Q: What does r²SCAN give for a Ga atom (neighbours O at 1.81, 1.83, 1.84 and 1.87 Å; nearest metal Zn at 2.71 Å) in InGaZnO4 (amorphous, low density, 5.24 g/cm³) (defect-free quenched configuration #4) (remark: not checked against measurements; a learned potential made the glass)?
A: The initial-state Ga 1s binding-energy shift (relative to its element's mean in the defect-free film) is -0.05 eV.